Task: estimate the r2SCAN+rVV10 result for the (0001) SiH surface (#164) (outermost layer H, subsurface Si, from the bulk band edges).
Answer: electron affinity 3.08 eV

Task: estimate the r2SCAN result for the MnY2S4(100) surface (No. 36) (top layer MnY2S4, then MnY2S4, from the bulk band edges).
Answer: electron affinity 4.25 eV

Q: What does HSE06 give for the (201) surface of Sr6Sc2Al4O15 (C2) (ending in O (out of SrAlO) over SrAl (out of SrAlO) and O, from the bulk band edges)?
A: The electron affinity is 2.16 eV.

Task: estimate the HSE06 result for the (1 1 0) HfY$_{2}$O$_{5}$ surface (#63) (outermost layer 2 O, subsurface O, from the bulk band edges).
Answer: electron affinity 1.06 eV

Task: estimate the HSE06 result for the (1 0 0) AgYBaSe$_{3}$ surface (#11) (outermost layer Ag, subsurface Se, from the bulk band edges).
Answer: electron affinity 3.53 eV

Q: What does HSE06 give for the (0 0 1) SnScAgS$_{4}$ surface (#74) (outermost layer Ag, subsurface 2 S, from the bulk band edges)?
A: The electron affinity is 5.07 eV.

Q: What does r2SCAN give for the (3 0 $\bar{1}$) Sc$_{3}$YO$_{6}$ surface (#11) (outermost layer 2 O, subsurface O, from the bulk band edges)?
A: The electron affinity is 3.47 eV.

Q: What does HSE06 give for the (0001) GaLiRb$_{2}$F$_{6}$ surface (#166) (outermost layer a half layer of Li, subsurface Rb, from the bulk band edges)?
A: The electron affinity is -0.34 eV.

Task: estimate the HSE06 result for the (0 1 0) MgAlO$_{5}$P surface (#14) (outermost layer O, subsurface O and AlO, from the bulk band edges).
Answer: electron affinity 2.34 eV

Q: What does HSE06 give for the (0 0 1) Si$_{2}$BAs surface (#122) (outermost layer BAs, subsurface 2 Si, from the bulk band edges)?
A: The electron affinity is 4.56 eV.

Q: What does r2SCAN give for the (010) surface of BaZnTe2O7 (Ama2) (ending in Ba over 2 O, from the bulk band edges)?
A: The electron affinity is 2.54 eV.

Q: What does r2SCAN give for the (1 0 1) ScCu$_{2}$O$_{4}$ surface (#88) (outermost layer O, subsurface ScO, from the bulk band edges)?
A: The electron affinity is 5.05 eV.

Q: What does r2SCAN give for the (10$\bar{1}$2) FeCa$_{6}$N$_{5}$ surface (#193) (outermost layer Ca, subsurface N, Ca, N, Ca and Fe, from the bulk band edges)?
A: The electron affinity is 1.52 eV.

Task: estimate the r2SCAN result for the (01$\bar{1}$2) Al$_{2}$S$_{3}$ surface (#167) (outermost layer S, subsurface Al, from the bulk band edges).
Answer: electron affinity 3.59 eV

Q: What does HSE06 give for the (1 0 2) Sn$_{2}$ZnCdCu$_{4}$S$_{8}$ surface (#111) (outermost layer Cu$_{2}$CdSnS$_{4}$, subsurface S, from the bulk band edges)?
A: The electron affinity is 4.75 eV.

Task: estimate the HSE06 result for the (11-1) surface of Cu2GaAlSe2S2 (C2) (ending in S over Al, from the bulk band edges).
Answer: electron affinity 4.13 eV

Q: What does HSE06 give for the (01$\bar{1}$5) BaNi$_{3}$V$_{2}$O$_{10}$H$_{2}$ surface (#166) (outermost layer a half layer of Ni, subsurface 2 O and OH, from the bulk band edges)?
A: The electron affinity is 2.74 eV.

Task: estimate the r2SCAN+rVV10 result for the (101) surface of Cu4HfTe4 (I-42m) (ending in half a plane of Cu over Te, from the bulk band edges).
Answer: electron affinity 3.31 eV

Task: estimate the HSE06 result for the (0 0 1) WV$_{2}$O$_{6}$ surface (#136) (outermost layer VO$_{2}$, subsurface WO$_{2}$, from the bulk band edges).
Answer: electron affinity 2.59 eV

Q: What does r2SCAN give for the (110) surface of NaAuO2 (Cmcm) (ending in Na over 2 O, from the bulk band edges)?
A: The electron affinity is 3.38 eV.

Q: What does r2SCAN give for the (1 1 0) AlMgLa$_{3}$SrO$_{8}$ surface (#38) (outermost layer AlMgLa3SrO8, subsurface AlMgLa3SrO8, from the bulk band edges)?
A: The electron affinity is 1.25 eV.

Task: estimate the r2SCAN+U+rVV10 result for the (100) surface of CrF5 (Pbcm) (ending in F over 2 F, from the bulk band edges).
Answer: electron affinity 8.18 eV

Task: estimate the r2SCAN result for the (1 0 0) Pt$_{2}$CuCa$_{7}$O$_{12}$ surface (#5) (outermost layer a half layer of O, subsurface a half layer of O and 2 Ca, from the bulk band edges).
Answer: electron affinity 4.30 eV

Task: estimate the HSE06 result for the (001) surface of Cs2Na3TlO4 (P21/c) (ending in Na over Na and O, from the bulk band edges).
Answer: electron affinity 1.03 eV

Task: estimate the r2SCAN result for the (1 3 0) Ti$_{4}$ZrPb$_{5}$O$_{15}$ surface (#35) (outermost layer O, subsurface TiO, from the bulk band edges).
Answer: electron affinity 3.24 eV

Q: What does HSE06 give for the (10$\bar{1}$1) AlFe$_{4}$VSi$_{2}$ surface (#166) (outermost layer a half layer of Al, subsurface Fe, from the bulk band edges)?
A: The electron affinity is 2.86 eV.

Q: What does r2SCAN+rVV10 give for the (1 0 1) BeZnTe$_{2}$ surface (#122) (outermost layer a half layer of Te, subsurface Zn, from the bulk band edges)?
A: The electron affinity is 3.57 eV.

Q: What does r2SCAN+rVV10 give for the (0 1 0) TaS$_{4}$ surface (#15) (outermost layer S, subsurface 2 S, from the bulk band edges)?
A: The electron affinity is 3.65 eV.

Task: estimate the r2SCAN result for the (0 1 0) Mo$_{3}$MgS$_{4}$ surface (#2) (outermost layer S, subsurface S and Mg, from the bulk band edges).
Answer: electron affinity 3.53 eV

Task: estimate the HSE06 result for the (0 0 1) Zn$_{3}$MgS$_{4}$ surface (#6) (outermost layer MgS, subsurface ZnS, from the bulk band edges).
Answer: electron affinity 2.85 eV

Task: estimate the r2SCAN result for the (1 0 1) SnZn$_{2}$SiP$_{4}$ surface (#82) (outermost layer a half layer of Zn, subsurface P, from the bulk band edges).
Answer: electron affinity 3.71 eV

Task: estimate the HSE06 result for the (01-15) surface of Ba2CaV2O8 (R-3m) (ending in O over 2 O, O and Ba2CaV2, from the bulk band edges).
Answer: electron affinity 2.01 eV